DFT results

r²SCAN run on single O2 molecule in an interstitial position in amorphous 1:1 In-Ga oxide, charge -1, as a superoxide ion, with O bonded to In at 2.38 Å, In at 2.39 Å, and O bonded to Ga at 2.32 Å, In at 2.43 Å (remark: a learned potential made the glass) finished: O–O bond length = 1.319 Å, ω_max of the defect (harmonic, host fixed) = 1179 cm⁻¹, mean QTAIM charge of those O atoms = -0.40 e
r²SCAN run on low-density amorphous InGaZnO4 (5.53 g/cm³) containing one interstitial O2 molecule, q = 0, molecular O2 (S = 1), no metal–O bonds (remark: a learned potential made the glass) finished: O–O bond length = 1.204 Å, ω_max of the defect (harmonic, host fixed) = 1613 cm⁻¹, mean QTAIM charge of those O atoms = -0.01 e
r²SCAN run on single O2 molecule in an interstitial position in amorphous 1:2 In-Zn oxide, charge -1, as a superoxide ion, with O bonded to In at 2.35 Å, and O bonded to Zn at 2.16 Å, In at 2.30 Å (remark: a learned potential made the glass) finished: O–O bond length = 1.330 Å, ω_max of the defect (harmonic, host fixed) = 1141 cm⁻¹, mean QTAIM charge of those O atoms = -0.43 e
r²SCAN run on an interstitial O2 molecule in amorphous In-Ga-Zn oxide (In:Ga:Zn = 3:1:1), charge -2, as a peroxide ion, with O bonded to In at 2.24 Å, In at 2.31 Å, and O bonded to Ga at 2.03 Å, In at 2.14 Å, In at 2.40 Å (remark: a learned potential made the glass) finished: O–O bond length = 1.488 Å, ω_max of the defect (harmonic, host fixed) = 882 cm⁻¹, mean QTAIM charge of those O atoms = -0.71 e
r²SCAN run on interstitial O in a non-crystalline In-Ga-Zn mixed oxide (In:Ga:Zn = 1:1:2 by moles of metal), charge 0, as a peroxide ion, with O bonded to Ga at 1.90 Å, In at 2.47 Å, and O bonded to Ga at 1.89 Å, Zn at 2.03 Å (remark: a learned potential made the glass) finished: O–O bond length = 1.483 Å, ω_max of the defect (harmonic, host fixed) = 891 cm⁻¹, mean QTAIM charge of those O atoms = -0.72 e
r²SCAN run on single O2 molecule in an interstitial position in amorphous 3:1 In-Ga oxide, charge -2, as a peroxide ion, with O bonded to In at 2.25 Å, In at 2.27 Å, In at 2.49 Å, and O bonded to In at 2.21 Å, In at 2.27 Å, In at 2.34 Å (remark: a learned potential made the glass) finished: O–O bond length = 1.532 Å, ω_max of the defect (harmonic, host fixed) = 818 cm⁻¹, mean QTAIM charge of those O atoms = -0.73 e
r²SCAN run on O2_i molecule in a-In-Ga-Zn-O at an In:Ga:Zn atomic ratio of 1:4:1, charge -1, as a superoxide ion, with O bonded to Ga at 2.05 Å, Zn at 2.13 Å, and O bonded to Ga at 2.22 Å (remark: a learned potential made the glass) finished: O–O bond length = 1.315 Å, ω_max of the defect (harmonic, host fixed) = 1212 cm⁻¹, mean QTAIM charge of those O atoms = -0.39 e
r²SCAN run on amorphous indium zinc oxide (In:Zn = 5:1) with self-trapped holes forming a peroxide defect of charge +2, charge +2, as a peroxide ion, with O bonded to In at 2.14 Å, In at 2.22 Å, and O bonded to In at 2.13 Å, In at 2.25 Å, In at 2.58 Å (remark: a learned potential made the glass; the holes would rather be in the valence band) finished: O–O bond length = 1.494 Å, ω_max of the defect (harmonic, host fixed) = 875 cm⁻¹, mean QTAIM charge of those O atoms = -0.71 e
r²SCAN run on interstitial O in a non-crystalline In-Ga-Zn mixed oxide (In:Ga:Zn = 4:2:3 by moles of metal), charge 0, as a peroxide ion, with O bonded to Zn at 1.91 Å, Zn at 2.05 Å, and O bonded to In at 2.13 Å, In at 2.28 Å, In at 2.52 Å (remark: a learned potential made the glass) finished: O–O bond length = 1.452 Å, ω_max of the defect (harmonic, host fixed) = 938 cm⁻¹, mean QTAIM charge of those O atoms = -0.70 e
r²SCAN run on O2_i molecule in a-In-Ga-Zn-O at an In:Ga:Zn atomic ratio of 4:1:1, charge -2, as a peroxide ion, with O bonded to Zn at 2.07 Å, In at 2.30 Å, In at 2.40 Å, and O bonded to In at 2.15 Å, In at 2.16 Å (remark: a learned potential made the glass) finished: O–O bond length = 1.472 Å, ω_max of the defect (harmonic, host fixed) = 856 cm⁻¹, mean QTAIM charge of those O atoms = -0.70 e
r²SCAN run on interstitial O in a non-crystalline In-Ga-Zn mixed oxide (In:Ga:Zn = 1:3:2 by moles of metal), charge 0, as a peroxide ion, with O bonded to Ga at 1.87 Å, Zn at 2.03 Å, and O bonded to Zn at 2.13 Å, In at 2.20 Å (remark: a learned potential made the glass) finished: O–O bond length = 1.474 Å, ω_max of the defect (harmonic, host fixed) = 898 cm⁻¹, mean QTAIM charge of those O atoms = -0.69 e
r²SCAN run on single O2 molecule in an interstitial position in amorphous 2:1 Ga-Zn oxide, charge -1, as a superoxide ion, with O bonded to Zn at 2.05 Å, and O bonded to Ga at 2.09 Å (remark: a learned potential made the glass) finished: O–O bond length = 1.329 Å, ω_max of the defect (harmonic, host fixed) = 1176 cm⁻¹, mean QTAIM charge of those O atoms = -0.40 e